ScSi (Cmcm, no. 63), 0.2 at.% excess Sc by RPBE + dilute-defect thermodynamics (remark: the same calculation in r2SCAN missed its lab check on diffusion in compounds; a lower path may exist) => effective activation energy for diffusion along c via the Si antisite-vacancy pair at 300 °C (formation + migration) 10.67 eV
TiSi (Pnma), 0.2 at.% excess Si by RPBE + dilute-defect thermodynamics (remark: the same calculation in r2SCAN missed its lab check on diffusion in compounds; a lower path may exist) => apparent a-axis diffusion activation energy at 300 °C, Si antisite–vacancy complex mechanism, formation plus migration 3.36 eV, apparent a-axis diffusion activation energy at 300 °C, Ti antisite–vacancy complex mechanism, formation plus migration 12.14 eV
Pd2Si (P-62m, no. 189), 0.2 at.% excess Si by PBEsol + dilute-defect thermodynamics (remark: the same calculation in r2SCAN missed its lab check on diffusion in compounds; a lower path may exist; the crystal distorts easily, so it may depend on the cell) => effective activation energy for diffusion along c via the Si antisite-vacancy pair at 300 °C (formation + migration) 2.76 eV